DFT results

the oxygen interstitial (O_i) in the vicinity of the SiO2–4H-SiC(11-20) interface (1.7 Å into the 4H-SiC from interface 2, bonded to 3 Si at charge +2, bonded to 1 C + 1 Si at charge -2) was studied in HSE (remark: one site in one model; the defect moves or rebonds away from this site), where its net spin polarization N↑ − N↓ in charge state +1 equals 1 μB, its O–Si bond length, the shortest bond of the O atom, in charge state +1 equals 1.809 Å, its IAO partial charge on O (charge state +1) equals -0.78 e and its Hirshfeld spin moment of the C atom carrying the most spin, charge state +1 equals 0.39 μB.